Calculated properties

According to r²SCAN+rVV10, Na2InAlGe4 (space group Cc) has a density of 4.45 g cm⁻³, a formation energy with respect to competing phases of 38 meV/atom and a cohesion energy of 3.25 eV per atom. According to r²SCAN+U, rhombohedral Ni4O5 (space group R-3m) has a density of 6.28 g cm⁻³. At the r2SCAN level, trigonal V3Hf4C3Cl7F (space group P3m1) shows a density of 6.10 g cm⁻³, a formation energy with respect to competing phases of 86 meV/atom, a cohesion energy of 5.64 eV per atom and a Fermi-level density of states of 0.13 per eV per atom. At the r²SCAN+U level, orthorhombic Mg2CuO3 (space group Immm) shows a density of 4.74 g cm⁻³ and a formation energy with respect to competing phases of 66 meV/atom. At the r2SCAN level, tetragonal AlAg2BSe4 (space group I-4) shows a density of 5.42 g cm⁻³, a formation energy with respect to competing phases of 38 meV/atom and a cohesion energy of 3.63 eV per atom. At the r²SCAN+U level, TlMnAlO5 (space group Pbam) shows a density of 7.17 g cm⁻³ and a formation energy with respect to competing phases of 31 meV/atom. At the PBEsol level, trigonal Be4Hf3ScGe4 (space group P-3m1) shows a density of 8.63 g cm⁻³, a formation energy with respect to competing phases of 1 meV/atom and a Fermi-level density of states of 0.24 per eV per atom. At the r2SCAN level, cubic MgK6Cl8 (space group Fm-3m) shows a density of 1.90 g cm⁻³, a formation energy with respect to competing phases of 14 meV/atom and a cohesion energy of 3.36 eV per atom. At the r²SCAN+rVV10 level, triclinic ordered LiW2O4I1.5Br3.5 (space group P-1) shows a density of 5.51 g cm⁻³, a formation energy with respect to competing phases of 12 meV/atom and a cohesion energy of 4.61 eV per atom. According to r2SCAN, Pd3Au2Cd (space group C2/m) has a density of 13.91 g cm⁻³, a formation energy with respect to competing phases of -7 meV/atom, a cohesion energy of 3.65 eV per atom and a Fermi-level density of states of 0.24 per eV per atom. According to r2SCAN, orthorhombic TlHfO5As (space group Pna21) has a density of 6.76 g cm⁻³, a formation energy with respect to competing phases of -17 meV/atom and a cohesion energy of 5.42 eV per atom. According to r²SCAN+rVV10, tetragonal GaKTe2 (space group I4/mcm) has a density of 4.81 g cm⁻³ and a cohesion energy of 3.08 eV per atom. At the r²SCAN+rVV10 level, triclinic nitryl fluoride (space group P-1) shows a density of 2.11 g cm⁻³ and a cohesion energy of 3.35 eV per atom. Experiment gives NO2F (solid) a density of 1.92 g/cm³. At the r2SCAN level, cubic FeLuLiH6 (space group F-43m) shows a density of 5.91 g cm⁻³, a formation energy with respect to competing phases of -97 meV/atom and a cohesion energy of 3.26 eV per atom. At the r2SCAN level, monoclinic MgCu2S3 (space group Cc) shows a density of 3.60 g cm⁻³, a formation energy with respect to competing phases of 102 meV/atom, a cohesion energy of 3.71 eV per atom and a Fermi-level density of states of 0.68 per eV per atom. According to r²SCAN+rVV10, orthorhombic Sn3SbTe2 (space group Immm) has a density of 6.70 g cm⁻³, a formation energy with respect to competing phases of 23 meV/atom, a cohesion energy of 3.20 eV per atom and a Fermi-level density of states of 0.42 per eV per atom. According to r²SCAN+U, monoclinic tungsten(IV) oxide has a density of 10.46 g cm⁻³ and a formation energy with respect to competing phases of 54 meV/atom. Measurements on it find a density of 10.8 g/cm³. At the r2SCAN level, hexagonal Ni3U (space group P63/mmc) shows a density of 12.35 g cm⁻³, a formation energy with respect to competing phases of 61 meV/atom, a cohesion energy of 5.04 eV per atom and a Fermi-level density of states of 1.16 per eV per atom. At the optB86b-vdW level, monoclinic BiAgO2 (space group Pc) shows a density of 8.75 g cm⁻³. At the r2SCAN level, hexagonal Co3Fe (space group P63/mmc) shows a density of 8.74 g cm⁻³, a formation energy with respect to competing phases of 173 meV/atom, a cohesion energy of 4.63 eV per atom and a Fermi-level density of states of 1.17 per eV per atom. At the r²SCAN+rVV10 level, triclinic Sn8Te3S12Cl8 (space group P1) (treated as non-magnetic) shows a density of 3.74 g cm⁻³ and a cohesion energy of 3.32 eV per atom. At the r2SCAN level, rhombohedral Ta2Al2Ac3Sr2LiO15 (space group R-3c) shows a density of 8.22 g cm⁻³, a formation energy with respect to competing phases of 25 meV/atom and a cohesion energy of 6.66 eV per atom. According to r2SCAN, half-Heusler CoHfSb has a density of 10.89 g cm⁻³, a formation energy with respect to competing phases of -258 meV/atom and a cohesion energy of 5.24 eV per atom. According to optB86b-vdW, monoclinic tantalum triselenide (space group P21/m) has a density of 7.96 g cm⁻³, a formation energy with respect to competing phases of -47 meV/atom and a Fermi-level density of states of 0.17 per eV per atom. According to r2SCAN, tetragonal Tc5W2Ge2 (space group I4/mmm) has a density of 12.79 g cm⁻³, a formation energy with respect to competing phases of 19 meV/atom, a cohesion energy of 6.18 eV per atom and a Fermi-level density of states of 0.54 per eV per atom. At the r2SCAN level, tetragonal Sn2Cu2Si3P6 (space group I-42m) shows a density of 3.92 g cm⁻³, a formation energy with respect to competing phases of 97 meV/atom and a cohesion energy of 3.86 eV per atom. According to r2SCAN, trigonal Mo4W2Nb3 (space group P-3m1) has a density of 11.63 g cm⁻³, a formation energy with respect to competing phases of 9 meV/atom, a cohesion energy of 6.52 eV per atom and a Fermi-level density of states of 0.45 per eV per atom. At the r2SCAN level, rhombohedral InCdPS (space group R3m) shows a density of 4.71 g cm⁻³, a formation energy with respect to competing phases of 12 meV/atom and a cohesion energy of 3.03 eV per atom. According to r²SCANh, cubic BiBa2Li (space group Fm-3m) has a density of 5.18 g cm⁻³ and a formation energy with respect to competing phases of 136 meV/atom. At the r2SCAN level, GaAlI4 (space group Pnna) shows a density of 3.98 g cm⁻³, a formation energy with respect to competing phases of 5 meV/atom and a cohesion energy of 2.56 eV per atom. At the r²SCAN+rVV10 level, tetragonal RbGeTe2 (space group I-42m) shows a density of 5.05 g cm⁻³, a cohesion energy of 3.04 eV per atom and a Fermi-level density of states of 0.227 per eV per atom. According to vdW-DF-cx, rhombohedral SnAg4 (space group R-3m) has a density of 9.86 g cm⁻³, a formation energy with respect to competing phases of 100 meV/atom and a Fermi-level density of states of 0.29 per eV per atom. Experiment gives SnAg4 (Mg type (hP2), P63/mmc) a density of 10 g/cm³.